Computed values

crystal, symmetry, case, functional, remark, migration barrier (along [100]) [eV], top of the highest hop in which the guest moves (above the lowest guest-vacancy pair) [eV]
ZrSi2, Cmcm, "Au migration by the vacancy mechanism, on Zr's site, paired with a vacancy of Zr, axes c < a < b", optB86b-vdW on r2SCAN geometries, not checked against measurements; activation energies built on it missed their lab check, 3.53, 3.53